DFT results

Calculations on OsRu3Si4 [#229] (start: r²SCAN) with G0W0@r2SCAN yield a quasiparticle renormalization factor Z at E_F from G₀W₀ on top of r²SCAN of 0.75, a reduction in band dispersion at E_F by G₀W₀ corrections to r²SCAN of -8 % and an occupied quasiparticle bandwidth from one-shot GW on r2SCAN of 14.01 eV.
Calculations on AlTiOs2 (110) [#225] with DFT (r2SCAN) yield a surface energy σ of 2.8 J/m^2.
With r2SCAN, intrinsic part, bands filled at 300 K, we obtain for NbN [Fm-3m] a SHC for spin along the spin-current direction (r2SCAN) of 0 ħ/e S/cm and a r2SCAN SHC of -155 ħ/e S/cm.
Calculations on In13Cs3As10 [#160] (temperature: 300) with Boltzmann equation in r2SCAN+rVV10 yield a BTE-calculated mean phonon thermal conductivity κ_ph at 300 K using the r²SCAN functional of 1.79 W/(m·K), a 300 K lattice thermal conductivity (LTC) in the lowest-κ direction from r2SCAN Boltzmann transport calculations of 1.73 W/(m·K), a ratio of maximum to minimum directional lattice thermal conductivity at 300 K from the Boltzmann transport equation with the r2SCAN functional of 1.12, an average frequency-normalised phonon linewidth at 300 K (Boltzmann transport, r2SCAN) of 1.28 % and a Wigner coherence term as a fraction of the total lattice thermal conductivity at 300 K (r2SCAN, Boltzmann transport) of 8.45 %.